{"compound": "rhombohedral CaLa2SiO6", "space_group": "R-3", "method": "MACE-MPA-0 (machine-learned potential)", "remark": "without LO-TO splitting", "highest-frequency Γ mode without LO–TO splitting [cm⁻¹]": 677}
{"compound": "monoclinic lithium niobium oxide Li3NbO4", "space_group": "P2/c", "method": "PET-OMAD-S (machine-learned potential)", "remark": "without LO-TO splitting", "highest-frequency Γ mode without LO–TO splitting [cm⁻¹]": 769}
{"compound": "hexagonal Zr3PtNiZnAl3", "space_group": "P-6", "method": "MACE-MPA-0 (machine-learned potential)", "remark": "without LO-TO splitting", "highest-frequency Γ mode without LO–TO splitting [cm⁻¹]": 325}
{"compound": "rhombohedral Al5P2As2Sb", "space_group": "R3m", "method": "GFN1-xTB (tight binding)", "remark": "without LO-TO splitting", "highest-frequency Γ mode without LO–TO splitting [cm⁻¹]": 457}
{"compound": "monoclinic C4O2Se4", "space_group": "P21/c", "method": "MACE-MPA-0+D3(BJ) (machine-learned potential)", "remark": "doubtful: it relaxed to a cell whose proportions differ from the given one's by over 8%; without LO-TO splitting", "highest-frequency Γ mode without LO–TO splitting [cm⁻¹]": 1549}
{"compound": "monoclinic zirconium indium sulfide Zr3In2S6", "space_group": "C2/m", "method": "PET-OMAD-S (machine-learned potential)", "remark": "without LO-TO splitting", "highest-frequency Γ mode without LO–TO splitting [cm⁻¹]": 330}
{"compound": "trigonal scandium titanium hafnium nitride ScTiHfN", "space_group": "P-3m1", "method": "PET-MAD-S 1.6 (machine-learned potential)", "remark": "without LO-TO splitting", "highest-frequency Γ mode without LO–TO splitting [cm⁻¹]": 496}
{"compound": "rocksalt NpSe", "method": "DFT-HSE06", "remark": "without LO-TO splitting", "highest-frequency Γ mode without LO–TO splitting [cm⁻¹]": 194}
{"compound": "tetragonal lead germanide PbGe3", "space_group": "P-4m2", "method": "DFT (LDA)", "remark": "without LO-TO splitting", "highest-frequency Γ mode without LO–TO splitting [cm⁻¹]": 248}
{"compound": "MnCoTiSi2", "space_group": "I-4m2", "method": "DFT-PBEsol", "remark": "without LO-TO splitting", "highest-frequency Γ mode without LO–TO splitting [cm⁻¹]": 538}
{"compound": "tetragonal Co-Ni-Al compound CoNi3Al4", "space_group": "P4/mmm", "method": "DFT-r2SCAN", "remark": "without LO-TO splitting", "highest-frequency Γ mode without LO–TO splitting [cm⁻¹]": 397}
{"compound": "rhombohedral silver rhodium selenide AgRhSe2", "space_group": "R-3m", "method": "DFT-PBEsol", "remark": "without LO-TO splitting", "highest-frequency Γ mode without LO–TO splitting [cm⁻¹]": 216}
{"compound": "tetragonal yttrium palladium selenide YPd5Se", "space_group": "P4/mmm", "method": "MACE-MPA-0 (machine-learned potential)", "remark": "without LO-TO splitting", "highest-frequency Γ mode without LO–TO splitting [cm⁻¹]": 166}
{"compound": "trigonal MgHg3SeTe3", "space_group": "P3m1", "method": "DFT-r2SCAN", "remark": "without LO-TO splitting", "highest-frequency Γ mode without LO–TO splitting [cm⁻¹]": 254}
{"compound": "rhombohedral Re3VS4Te4", "space_group": "R3m", "method": "MACE-MPA-0 (machine-learned potential)", "remark": "without LO-TO splitting", "highest-frequency Γ mode without LO–TO splitting [cm⁻¹]": 396}
{"compound": "monoclinic Li-Cu compound Li8Cu", "space_group": "C2/m", "method": "PET-OMat-S (machine-learned potential)", "remark": "without LO-TO splitting", "highest-frequency Γ mode without LO–TO splitting [cm⁻¹]": 353}
{"compound": "La2NiPdZn", "space_group": "Imm2", "method": "DFT-PBEsol", "remark": "without LO-TO splitting", "highest-frequency Γ mode without LO–TO splitting [cm⁻¹]": 182}
{"compound": "BaLa2Se3", "space_group": "P-3m1", "method": "DFT-PBEsol", "remark": "without LO-TO splitting", "highest-frequency Γ mode without LO–TO splitting [cm⁻¹]": 183}
{"compound": "BaSrAgAs", "space_group": "F-43m", "method": "PET-MAD-S 1.6 (machine-learned potential)", "remark": "without LO-TO splitting", "highest-frequency Γ mode without LO–TO splitting [cm⁻¹]": 104}
{"compound": "tetragonal Sc-Pt-Cu compound ScPtCu2", "space_group": "P4/mmm", "method": "DFT-HSE06", "remark": "without LO-TO splitting", "highest-frequency Γ mode without LO–TO splitting [cm⁻¹]": 231}
{"compound": "triclinic C4H8N10O8", "space_group": "P-1", "method": "HSE06+D3(BJ)", "remark": "without LO-TO splitting", "highest-frequency Γ mode without LO–TO splitting [cm⁻¹]": 3465}
{"compound": "orthorhombic zinc tin lead arsenide Zn2SnPbAs4", "space_group": "Ama2", "method": "SevenNet-0 (machine-learned potential)", "remark": "without LO-TO splitting", "highest-frequency Γ mode without LO–TO splitting [cm⁻¹]": 217}
{"compound": "tetragonal Li-In compound Li8In", "space_group": "I4/mmm", "method": "PET-OMat-S (machine-learned potential)", "remark": "doubtful: it relaxed to a cell whose proportions differ from the given one's by over 8%; without LO-TO splitting", "highest-frequency Γ mode without LO–TO splitting [cm⁻¹]": 328}
{"compound": "rutile NiF2", "space_group": "P42/mnm", "method": "WC", "remark": "without LO-TO splitting", "highest-frequency Γ mode without LO–TO splitting [cm⁻¹]": 496}